First-principles data

crystal	system	method	remark	result
Mg_n (n = 3) on O-precovered Ru(0001) (¼ ML O in hcp hollows, 2×2 periodicity)	lowest-energy isomer identified, without surface reaction	r2SCAN+rVV10	this method missed its lab check; rests on an intact structure that is metastable against reacting with the surface; the slab's magnetism may be an artefact	binding energy per atom against isolated adatoms (positive if bound) -0.01 eV; energy to detach one atom as an isolated adatom -0.15 eV; energy per atom relative to the bulk metal -0.69 eV; binding energy per atom against free atoms (positive if bound) 2.50 eV
a 2-atom Fe cluster on α-cristobalite SiO2(101) with 4.9 F per nm²	lowest form found, unreacted with the surface	r2SCAN+rVV10	this method missed its lab check; rests on an intact structure that is metastable against reacting with the surface; the flat form isn't level	binding energy per atom against isolated adatoms (positive if bound) 1.12 eV; energy to detach one atom as an isolated adatom 2.24 eV; energy per atom relative to the bulk metal 3.57 eV; binding energy per atom against free atoms (positive if bound) 1.31 eV
RuAl(110)-supported Sb_2 cluster (bare support)	lowest-energy isomer identified, without surface reaction	DFT-PBEsol	the same calculation in r2SCAN+rVV10 missed its lab check	binding energy per atom against isolated adatoms (positive if bound) 0.04 eV; energy to detach one atom as an isolated adatom 0.09 eV; binding energy per atom against free atoms (positive if bound) 4.65 eV
a 6-atom Sb cluster on bare Si(100), with buckled dimers (p(2×2))	lowest form found, unreacted with the surface	r2SCAN+rVV10	this method missed its lab check; the intact adatom is only metastable	binding energy per atom against isolated adatoms (positive if bound) 0.57 eV; energy to detach one atom as an isolated adatom 1.28 eV
Zn_3 cluster on the clean Ta-terminated θ-TaN(0001) surface	lowest-energy isomer identified, without surface reaction	RPBE	the same calculation in r2SCAN+rVV10 missed its lab check	binding energy per atom against isolated adatoms (positive if bound) -0.05 eV; energy to detach one atom as an isolated adatom -0.03 eV; energy per atom relative to the bulk metal -0.61 eV; binding energy per atom against free atoms (positive if bound) 1.35 eV
RuO2(110)-supported Zn_2 cluster (bare support)	lowest-energy isomer identified, without surface reaction	r2SCAN+rVV10	this method missed its lab check; the slab's magnetism may be an artefact	binding energy per atom against isolated adatoms (positive if bound) 0.62 eV; energy to detach one atom as an isolated adatom 1.25 eV; energy per atom relative to the bulk metal -0.21 eV; binding energy per atom against free atoms (positive if bound) 1.90 eV
Nb2 cluster on Ta(110)	lowest-energy isomer identified, without surface reaction	r2SCAN+rVV10	this method missed its lab check	binding energy per atom against isolated adatoms (positive if bound) 0.27 eV; energy to detach one atom as an isolated adatom 0.54 eV; energy per atom relative to the bulk metal 0.67 eV; binding energy per atom against free atoms (positive if bound) 6.09 eV
GaAs(110)-supported Bi_6 cluster (bare support)	lowest-energy isomer identified, without surface reaction	rev-vdW-DF2	the same calculation in r2SCAN+rVV10 missed its lab check	binding energy per atom against isolated adatoms (positive if bound) 0.75 eV; energy to detach one atom as an isolated adatom 1.14 eV; binding energy per atom against free atoms (positive if bound) 2.79 eV; energy to split into adsorbed clusters of 4 and 2 atoms 0.91 eV; energy to split into adsorbed clusters of 3 and 3 atoms 1.84 eV
Pt5 cluster on Rh(111)	lowest-energy isomer identified, without surface reaction	r2SCAN+rVV10	this method missed its lab check; a larger cell may hold a lower, longer shape; the program warned about an electronic state; the slab's magnetism may be an artefact	binding energy per atom against isolated adatoms (positive if bound) 0.56 eV; energy to detach one atom as an isolated adatom 0.99 eV; energy per atom relative to the bulk metal 0.59 eV; binding energy per atom against free atoms (positive if bound) 5.52 eV; energy to split into adsorbed clusters of 3 and 2 atoms 1.06 eV
a 3-atom Ta cluster on W(110), with half a layer of O in threefold hollows (2×1)	lowest form found, including any reaction with the surface	r2SCAN+rVV10	this method missed its lab check; it reacts with the surface, and a lower structure may well be missing	binding energy per atom against isolated adatoms (positive if bound) 1.17 eV; energy per atom relative to the bulk metal 0.07 eV; binding energy per atom against free atoms (positive if bound) 8.24 eV
Sn6 cluster on Pt(111)	lowest-energy isomer identified, without surface reaction	DFT-PBEsol	the same calculation in r2SCAN+rVV10 missed its lab check; a larger cell may hold a lower, longer shape	binding energy per atom against isolated adatoms (positive if bound) -0.38 eV; energy to detach one atom as an isolated adatom -0.93 eV; energy to split into adsorbed clusters of 4 and 2 atoms -1.13 eV; energy to split into adsorbed clusters of 3 and 3 atoms -1.21 eV
Mg2 cluster on Al(111)	lowest-energy isomer identified, without surface reaction	r2SCAN+rVV10	this method missed its lab check	binding energy per atom against isolated adatoms (positive if bound) 0.14 eV; energy to detach one atom as an isolated adatom 0.27 eV; energy per atom relative to the bulk metal 0.45 eV; binding energy per atom against free atoms (positive if bound) 1.37 eV
a 6-atom Pd cluster on monolayer MoSe2	lowest form found, unreacted with the surface	DFT-PBEsol	the same calculation in r2SCAN+rVV10 missed its lab check	binding energy per atom against isolated adatoms (positive if bound) 0.31 eV; energy to detach one atom as an isolated adatom 0.43 eV; energy per atom relative to the bulk metal 1.54 eV; binding energy per atom against free atoms (positive if bound) 2.90 eV; energy to split into adsorbed clusters of 4 and 2 atoms 0.82 eV; energy to split into adsorbed clusters of 3 and 3 atoms 0.92 eV
cluster of 6 Mn atoms on a WS2 monolayer	lowest-energy isomer identified, without surface reaction	rev-vdW-DF2	the same calculation in r2SCAN+rVV10 missed its lab check	binding energy per atom against isolated adatoms (positive if bound) 1.26 eV
Mg6 cluster on Ti(0001)	lowest-energy isomer identified, without surface reaction	DFT-PBEsol	the same calculation in r2SCAN+rVV10 missed its lab check; a larger cell may hold a lower, longer shape; the program warned about an electronic state; the slab's magnetism may be an artefact	binding energy per atom against isolated adatoms (positive if bound) 0.00 eV; energy to detach one atom as an isolated adatom -0.01 eV; energy per atom relative to the bulk metal -0.43 eV; binding energy per atom against free atoms (positive if bound) 2.14 eV; energy to split into adsorbed clusters of 4 and 2 atoms -0.11 eV; energy to split into adsorbed clusters of 3 and 3 atoms -0.17 eV
Ti_2 cluster on H-terminated 4H-SiC(0001) (one H per top-layer Si atom)	most stable structure found, including reactions with the surface	DFT-PBEsol	the same calculation in r2SCAN+rVV10 missed its lab check; it reacts with the surface, and a lower structure may well be missing	binding energy per atom against isolated adatoms (positive if bound) 1.33 eV
cluster of 5 Pd atoms on a MoTe2 monolayer	lowest-energy isomer identified, without surface reaction	rev-vdW-DF2	the same calculation in r2SCAN+rVV10 missed its lab check	binding energy per atom against isolated adatoms (positive if bound) 0.22 eV; energy per atom relative to the bulk metal 1.28 eV; binding energy per atom against free atoms (positive if bound) 2.74 eV
InP(110)-supported Mg_6 cluster (bare support)	lowest-energy isomer identified, without surface reaction	DFT-PBEsol	the same calculation in r2SCAN+rVV10 missed its lab check; the intact adatom is only metastable; a larger cell may hold a lower, longer shape; the flat form isn't level	binding energy per atom against isolated adatoms (positive if bound) 0.00 eV; energy to detach one atom as an isolated adatom 0.17 eV
a 5-atom Bi cluster on bare MgO(100)	lowest form found, unreacted with the surface	DFT-PBEsol	the same calculation in r2SCAN+rVV10 missed its lab check	binding energy per atom against isolated adatoms (positive if bound) 1.82 eV; energy to detach one atom as an isolated adatom 1.23 eV; binding energy per atom against free atoms (positive if bound) 2.36 eV; energy to split into adsorbed clusters of 3 and 2 atoms 1.89 eV
a 2-atom Nb cluster on hydroxylated α-Al2O3(0001), with 15.3 bridging OH per nm²	lowest form found, unreacted with the surface	HSE06+D3(BJ)//r2SCAN+rVV10	the same calculation in r2SCAN+rVV10 missed its lab check; may include a change of the surface itself; rests on an intact structure that is metastable against reacting with the surface	binding energy per atom against isolated adatoms (positive if bound) 1.27 eV; energy to detach one atom as an isolated adatom 2.54 eV; binding energy per atom against free atoms (positive if bound) 2.83 eV
Ni6 cluster on Ir(111)	lowest-energy isomer identified, without surface reaction	RPBE	the same calculation in r2SCAN+rVV10 missed its lab check	binding energy per atom against isolated adatoms (positive if bound) 0.29 eV; energy to detach one atom as an isolated adatom 0.38 eV; energy per atom relative to the bulk metal 0.33 eV; binding energy per atom against free atoms (positive if bound) 3.80 eV; energy to split into adsorbed clusters of 4 and 2 atoms 0.85 eV; energy to split into adsorbed clusters of 3 and 3 atoms 0.64 eV
TaC(100)-supported Mn_4 cluster (bare support)	lowest-energy isomer identified, without surface reaction	RPBE	the same calculation in r2SCAN+rVV10 missed its lab check	binding energy per atom against isolated adatoms (positive if bound) 0.78 eV; energy to detach one atom as an isolated adatom 1.39 eV; binding energy per atom against free atoms (positive if bound) 2.47 eV; energy to split into adsorbed clusters of 2 and 2 atoms 1.25 eV
Pd_n cluster (n = 4) adsorbed on a 1T-phase PtSe2 monolayer	lowest-energy isomer identified, without surface reaction	rev-vdW-DF2	the same calculation in r2SCAN+rVV10 missed its lab check	binding energy per atom against isolated adatoms (positive if bound) 0.27 eV; energy per atom relative to the bulk metal 1.29 eV; binding energy per atom against free atoms (positive if bound) 2.73 eV
cluster of 2 Re atoms on freestanding single-layer MoS2 with one S vacancy per 16 top-layer S sites	lowest-energy isomer identified, without surface reaction	DFT-PBEsol	the same calculation in r2SCAN+rVV10 missed its lab check; each separated part has a vacancy of its own; rests on an intact structure that is metastable against reacting with the surface; the flat form isn't level	binding energy per atom against isolated adatoms (positive if bound) 0.33 eV; energy to detach one atom as an isolated adatom 0.67 eV